DFT results

Q: What does a dielectric-dependent hybrid + spin-orbit coupling give for the interface of PbZrO3 with PbZr0.5Ti0.5O3 on PbZr0.5Ti0.5O3(001)?
A: The band offset VBM(PbZrO3) − VBM(PbZr0.5Ti0.5O3) is -0.015 eV, the calculated band gap Eg of PbZrO3 is 3.359 eV and the calculated band gap Eg of PbZr0.5Ti0.5O3 is 3.160 eV.

Task: estimate the a dielectric-dependent hybrid + spin-orbit coupling result for the interface of Sr0.5Pb0.5HfO3 with BaHf0.75Ge0.25O3 on BaHf0.75Ge0.25O3(001).
Answer: band offset VBM(Sr0.5Pb0.5HfO3) − VBM(BaHf0.75Ge0.25O3) 0.991 eV, calculated band gap Eg of Sr0.5Pb0.5HfO3 4.303 eV and calculated band gap Eg of BaHf0.75Ge0.25O3 5.848 eV